Calculated properties

| formula | space group | system | method | remark | surface energy [J/m2] | experiment |
|---|---|---|---|---|---|---|
| (001) silicon-II surface | - | d_slab = 10.5 Å | SevenNet-0 (machine-learned potential) | doubtful | 0.6 | Si (Fd-3m): surface energy 1.24 J/m² (single crystal, solid-vapour) |
| (100) orthorhombic Ir1 O4 W1 surface | Cmmm, no. 65 | d_slab = 13.1 Å | CHGNet 0.3.0 (machine-learned potential) | - | 0.9 | - |